| formula | space group | method | result |
|---|---|---|---|
| CaAuGa2Al | Imm2 | r2SCAN | Fermi-level DOS projected onto Ca 3d orbitals (per eV per Ca atom) 0.25; Fermi-level DOS projected onto Au 5d orbitals (per eV per Au atom) 0.080; Fermi-level DOS projected onto Ga 4s orbitals (per eV per Ga atom) 0.032; Fermi-level DOS projected onto Ga 4p orbitals (per eV per Ga atom) 0.35; Fermi-level DOS projected onto Al 3p orbitals (per eV per Al atom) 0.28 |
| ZnRh$_{2}$Ca$_{2}$ | C2/c, #15 | r2SCAN | Fermi-level DOS projected onto Ca 3d orbitals (per eV per Ca atom) 0.23; Fermi-level DOS projected onto Rh 4d orbitals (per eV per Rh atom) 0.62; Fermi-level DOS projected onto Zn 3d orbitals (per eV per Zn atom) 0.015 |
| Ga$_{6}$IrNiBa$_{2}$ | R$\bar{3}$m, #166 | r2SCAN | Fermi-level DOS projected onto Ba 5d orbitals (per eV per Ba atom) 0.28; Fermi-level DOS projected onto Ni 3d orbitals (per eV per Ni atom) 0.44; Fermi-level DOS projected onto Ir 5d orbitals (per eV per Ir atom) 0.66; Fermi-level DOS projected onto Ga 4s orbitals (per eV per Ga atom) 0.050; Fermi-level DOS projected onto Ga 4p orbitals (per eV per Ga atom) 0.34 |
| Mg$_{6}$Y$_{5}$Ca | Immm, #71 | r2SCAN | Fermi-level DOS projected onto Ca 3d orbitals (per eV per Ca atom) 0.58; Fermi-level DOS projected onto Y 4d orbitals (per eV per Y atom) 1.26 |
| monoclinic FeUGe | - | r2SCAN | Fermi-level DOS projected onto U 6d orbitals (per eV per U atom) 0.24; Fermi-level DOS projected onto U 5f orbitals (per eV per U atom) 0.89; Fermi-level DOS projected onto Fe 3d orbitals (per eV per Fe atom) 0.36; Fermi-level DOS projected onto Ge 4s orbitals (per eV per Ge atom) 0.011; Fermi-level DOS projected onto Ge 4p orbitals (per eV per Ge atom) 0.14 |
| AlFe$_{6}$Nb$_{5}$ | Immm, #71 | r2SCAN | Fermi-level DOS projected onto Nb 4d orbitals (per eV per Nb atom) 0.71; Fermi-level DOS projected onto Fe 3d orbitals (per eV per Fe atom) 0.59; Fermi-level DOS projected onto Al 3p orbitals (per eV per Al atom) 0.32 |
| Pd3Ag2As2 | C2/m | r2SCAN | Fermi-level DOS projected onto Pd 4d orbitals (per eV per Pd atom) 0.22; Fermi-level DOS projected onto Ag 4d orbitals (per eV per Ag atom) 0.046; Fermi-level DOS projected onto As 4s orbitals (per eV per As atom) 0.045; Fermi-level DOS projected onto As 4p orbitals (per eV per As atom) 0.45 |
| Y2PtSn4 | Amm2 | r2SCAN | Fermi-level DOS projected onto Y 4d orbitals (per eV per Y atom) 0.41; Fermi-level DOS projected onto Pt 5d orbitals (per eV per Pt atom) 0.16; Fermi-level DOS projected onto Sn 5s orbitals (per eV per Sn atom) 0.026; Fermi-level DOS projected onto Sn 5p orbitals (per eV per Sn atom) 0.21 |